Formula & Space group & System & Theory & Remark & Result \\
\hline
a shorted capacitor of wurtzite AlN (0001) between N-ended WN(0001) electrodes & - & 8 cation planes thick, NiAs-type WN strained to fit the film, abrupt single-domain model & PBEsol with a finer k-mesh on r2SCAN+rVV10 geometries & the same calculation in r2SCAN+rVV10 missed its lab check; an electrode reconstructed; sensitive to spin; includes any change in the interface's bonding & change in the electron barrier on polarization switching (pointing away from the electrode minus toward it) -0.08 eV \\
SiMe3Cl adsorbed on a free monolayer of WSe2 & - & coverage 0.66 per nm², intact & HSE06-D3//r2SCAN+rVV10 & not checked against measurements & adsorption energy (negative if bound) -0.62 eV \\
thermal atomic layer deposition of Al₃Ti from TiI₄, followed by Al(CH₃)₃ and then H₂, on the Al-terminated Al₃Ti(110) surface & - & doses: 10 Pa for 2 s then 100 Pa for 10 s then 100 Pa for 10 s, with 5 s purges & a mean-field microkinetic model on RPBE//rev-vdW-DF2 (worse than guessing on published processes) & this model missed its lab check; saturation is unsure, as dense layers rebuild the surface; etching; that may be false, as this functional puts deposition too far uphill; the amount may depend on the film's assumed reach & net Al growth per cycle (200 °C) -4.8 atoms/nm²; net Ti growth per cycle (200 °C) -1.6 atoms/nm² \\
low-density non-crystalline InGaZnO₄ (mass density 5.53 g/cm³) & - & In atom (bonded to 6 O; 3.89 Å from the defect) at an O vacancy holding one H (charge -1; as H on metal; the missing O was bonded to 2 In and 1 Zn; nearest metals Zn at 1.7 Å, In at 1.7 Å, In at 2.3 Å, Zn at 3.2 Å and In at 3.3 Å) & HSE06 on r2SCAN geometries & such values missed their lab check, which had only other elements; a learned potential made the glass; metals trap two of the electrons, and in HSE06 such forms are almost never as stable as charge +1; the sign means little, as η is near 1 & quadrupole coupling C_Q of ¹¹⁵In 336 MHz \\
TiN & Fm-3m & Cl trapped at a vacancy of Ti, Cl next to 6 N and 4 Ti & r²SCAN & not checked against measurements; the small cell strains the interstitial, raising its energy & binding energy of interstitial Cl to the vacancy (positive if they attract, without zero-point energy) 2.65 eV; binding energy of interstitial Cl to the vacancy (positive if they attract, with zero-point energy) 2.66 eV \\
the gas-phase ion-pair formation e⁻ + GeMe2I → GeMe2⁺ + I⁻ + e⁻ & - & - & ωB97M-V//ωB97X-D3(BJ) & not checked against measurements & thermochemical threshold energy at 0 K 6.70 eV \\
SiH₃OC(CH₃)(CHC(CH₃)(O))* → SiH₂OC(CH₃)(CHC(CH₃)(O))* + H* on Si-terminated NiSi₂(111) & - & - & r2SCAN+rVV10//rev-vdW-DF2 & not checked against measurements; a lower, chelated state may have been missed & reaction energy (each species adsorbed separately) -0.82 eV \\
the reaction C2H4* → CH2CH* + H* on Mo(110) & - & - & harmonic transition-state theory on rev-vdW-DF2 & this method missed its lab check on barriers & log10 of the forward rate constant in s⁻¹ (200 °C) 9.8; log10 of the forward rate constant in s⁻¹ (300 °C) 10.4; log10 of the forward rate constant in s⁻¹ (400 °C) 10.9; log10 of the backward rate constant in s⁻¹ (300 °C, per site at unit coverages) 5.1; log10 of the reaction probability per collision from the gas (300 °C) 0.0 \\
aqueous-phase reaction of two molecules of HF with the low-k SiCOH model cluster Si(CH₃)(OH)₂–OSiH₃ that breaks the Si–O bond & - & 3 further explicit waters, etchant at 1 mol/L, its parts already together, associative path & ωB97M-V/SMD//B3LYP-D4 & this method missed its lab check & electronic energy of the reactant complex relative to the separated reactants -37.2 kJ/mol; electronic energy of the first transition state relative to the separated reactants (Si-F forms) 2.7 kJ/mol; electronic energy of the first intermediate relative to the separated reactants (adduct) -21.1 kJ/mol; electronic energy of the second transition state relative to the separated reactants (3 H transfers) -9.2 kJ/mol; electronic energy of the second intermediate relative to the separated reactants (adduct) -25.3 kJ/mol; electronic energy of the third transition state relative to the separated reactants (Si-O breaks) -22.7 kJ/mol \\
hexagonal La₂O₃ & P3̄m1, No. 164 & Zn at an interstitial site (Znᵢ) & r2SCAN with HSE06 band edges & a lower state may be missing; a further charge may be stable & highest stable charge 2 e \\
unsupported 6-cation-layer (010) slab cleaved from ferroelectric o-Hf₀.₅Zr₀.₅O₂ (Pca21) & - & polar axis c, Hf and Zr in alternate planes, with 2 NH3 taken up on each face per 27 Å² cell & r2SCAN on r2SCAN+rVV10 geometries & not checked against measurements; sensitive to the arrangement of H & magnitude of the difference between its faces' vacuum levels 0.00 eV \\
an isolated pair of neutral Kr and Sr atoms & - & lowest electronic state found, relative to the separate atoms & scalar-relativistic Hartree-Fock & not checked against measurements & interaction energy (1.3 Å apart) 73.46 eV; interaction energy (1.4 Å apart) 53.65 eV; interaction energy (1.5 Å apart) 39.05 eV; interaction energy (1.6 Å apart) 28.60 eV; interaction energy (1.8 Å apart) 15.44 eV; interaction energy (2 Å apart) 8.350 eV \\
TS for the homogeneous vapor-phase exchange of ligands that converts B(CH₃)₃ and Si₂H₆ into BH(CH₃)₂ and CH₃SiH₂SiH₃ & - & singlet path & ωB97X-D3(BJ) & - & magnitude of the imaginary frequency 184 cm-1; B-Si distance (additional bond between the two reactants) 2.22 Å; B-Si Mayer bond order (additional bond between the two reactants) 0.32; total Hirshfeld charge on the first reactant's atoms -0.06 e \\
amorphous In-Zn oxide (In:Zn = 1:5) & - & In atom (with a share of the trapped electrons; neighbours O at 2.19, 2.20, 2.23 and 2.28 Å; nearest metal Zn at 2.91 Å; 1.93 Å from the defect) at an O vacancy (charge 0; the missing O was bonded to 3 In; nearest metals In at 1.8 Å, In at 1.9 Å, In at 2.3 Å, Zn at 3.1 Å and Zn at 3.2 Å) & r²SCAN & such values missed their lab check, which had only other elements; a learned potential made the glass & quadrupole coupling C_Q of ¹¹⁵In 295 MHz; field-gradient asymmetry η 0.15 \\
amorphous Si₃N₄ film surface with NH₂ and NH site densities of 4.3 and 4.3 nm⁻², respectively & - & reaction N-H* + SiMe3Cl → N-SiMe3* + HCl (SiMe3Cl = chlorotrimethylsilane), 1.16 nm² cell, gas at 10 Pa & transition-state theory on r2SCAN+rVV10 & this method missed its lab check on sticking probabilities; its edge-sharing tetrahedra may be unusually reactive; one patch of a glass that a learned potential made; the slab has a lower form & Arrhenius activation energy of the reaction from the adsorbed state (250 °C) 0.93 eV; log10 of the prefactor of the reaction from the adsorbed state in s⁻¹ (250 °C) 10.4; log10 of the rate constant of the reaction from the adsorbed state in s⁻¹ (250 °C) 1.4; log10 of the reaction probability per collision (250 °C) -10.4 \\
hydroxylated monoclinic HfO₂(1̄11) with 2.3×10¹⁴ cm⁻² terminal and 2.3×10¹⁴ cm⁻² bridging OH groups & - & reaction (O)2Hf(C5H5)(NMe2)* + H2O → (O)2Hf(C5H5)(OH)* + HNMe2 (co-reactant's ligand exchange; following O-H* + HfCp(NMe2)3 → O-Hf(C5H5)(NMe2)2* + HNMe2 and then O-H* + O-Hf(C5H5)(NMe2)2* → (O)2Hf(C5H5)(NMe2)* + HNMe2; the grafted Hf is bonded to three O of the surface), 1.31 nm² cell & r2SCAN+rVV10 & - & Bader charge of the reacting N atom at the transition state -1.21 e \\